First-principles data

[ωB97X-D3(BJ)] gas-phase reaction Mo(MeCp)(CO)2(NO) + Si(NH2)4 → Mo(NH2)(CO)2(NO) + Si(NH2)3(cyclo[C(CH3)CHCHCHCH]), second reactant: a molecular model of an amino group; surface modeled: silicon nitride: Mo-C distance (reacting bond in the first reactant) = 2.33 Å, Mo-C Mayer bond order (reacting bond in the first reactant) = 1.75, Hirshfeld charge on the Mo in the first reactant = 0.35 e, Si-N distance (reacting bond in the second reactant) = 1.72 Å, Si-N Mayer bond order (reacting bond in the second reactant) = 1.18, Hirshfeld charge on the Si in the second reactant = 0.46 e
[ωB97X-D3(BJ)] gas-phase protolysis MoCp(CO)2(NO) + HI → MoI(CO)2(NO) + CpH: Mo-C distance (reacting bond in the first reactant) = 2.34 Å, Mo-C Mayer bond order (reacting bond in the first reactant) = 1.78, Hirshfeld charge on the Mo in the first reactant = 0.36 e, H-I distance (reacting bond in the second reactant) = 1.61 Å, H-I Mayer bond order (reacting bond in the second reactant) = 0.99
[ωB97X-D3(BJ)] the transition state of the gas-phase protolysis MoCp(CO)2(NO) + HCOOH → Mo(HCOO)(CO)2(NO) + CpH, singlet path: Mo-C distance (breaking bond) = 2.43 Å, Mo-C Mayer bond order (breaking bond) = 0.99, H-O distance (breaking bond) = 1.28 Å, H-O Mayer bond order (breaking bond) = 0.42, Mo-O distance (forming bond) = 2.25 Å, Mo-O Mayer bond order (forming bond) = 0.28
[ωB97X-D3(BJ)] gaseous MoEt, name: ethylmolybdenum: Mo-C distance (center to ligand) = 2.127 Å
[ωB97X-D3(BJ)] reactant complex of the gas-phase protolysis MoH2Cp2 + HCl → MoH2CpCl + CpH, singlet: Mo-C distance (bond that the reaction breaks) = 2.23 Å, Mo-C Mayer bond order (bond that the reaction breaks) = 2.45, H-Cl distance (bond that the reaction breaks) = 1.32 Å, H-Cl Mayer bond order (bond that the reaction breaks) = 0.88, Mo-Cl distance (bond that the reaction forms) = 3.91 Å, Mo-Cl Mayer bond order (bond that the reaction forms) = 0.04
[ωB97X-D3(BJ)] gaseous Mo(CO)⁻, quartet, anion of: carbonylmolybdenum (remark: a ground state's spin is unsure): Mo-C distance = 1.916 Å
[ωB97X-D3(BJ)] reactant complex of the gas-phase ligand exchange Mo(CH2CHCH2)Cp(CO)2 + AlH3 → MoHCp(CO)2 + AlH2(CH2CHCH2), singlet: Mo-C distance (bond that the reaction breaks) = 2.20 Å, Mo-C Mayer bond order (bond that the reaction breaks) = 1.97, Al-H distance (bond that the reaction breaks) = 1.61 Å, Al-H Mayer bond order (bond that the reaction breaks) = 0.94, Mo-H distance (bond that the reaction forms) = 4.08 Å, Mo-H Mayer bond order (bond that the reaction forms) = 0.00
[ωB97X-D3(BJ)] the transition state of the gas-phase ligand exchange MoH2Cp2 + AlH3 → MoH3Cp + AlH2Cp, singlet path, step 2 of 2: Mo-C distance (bond that the reaction breaks) = 2.23 Å, Mo-C Mayer bond order (bond that the reaction breaks) = 2.44, Al-H distance (bond that the reaction breaks) = 1.92 Å, Al-H Mayer bond order (bond that the reaction breaks) = 0.24, Mo-H distance (bond that the reaction forms) = 1.69 Å, Mo-H Mayer bond order (bond that the reaction forms) = 0.66
[ωB97X-D3(BJ)] transition state of the gas-phase silylation MoH2Cp2 + SiH4 → MoH2(SiH3)Cp + CpH, singlet path: Mo-C distance (breaking bond) = 2.17 Å, Mo-C Mayer bond order (breaking bond) = 1.81, H-Si distance (breaking bond) = 2.10 Å, H-Si Mayer bond order (breaking bond) = 0.18, Mo-Si distance (forming bond) = 2.47 Å, Mo-Si Mayer bond order (forming bond) = 0.86